DFT results

Within SOGGA, intermetallic Ni2PdCd4 (space group I4/mmm) (remark: doubtful: the cell and its end members may not have kept one structure) is found to have an energy of mixing from Pd3Cd4 and Ni3Cd4 in the Immm structure of 4.393 meV/atom.